DFT results

compound	space group	case	theory	remark	binding energy of interstitial F to the vacancy (positive if they attract, without zero-point energy) [eV]	binding energy of interstitial F to the vacancy (positive if they attract, with zero-point energy from r2SCAN) [eV]
Ta2C	P-3m1	F trapped at a vacancy of Ta, F next to 3 Ta	PBEsol on rescaled r2SCAN geometries	not checked against measurements	2.84	2.88